Simulation summary

[PBEsol+SOC] wurtzite zinc selenide, (0001) in-plane biaxial strain of -1%: calculated direct band gap = 0.951 eV [experimental value: unstrained ZnSe (wurtzite, P63mc): band gap = 2.8 eV]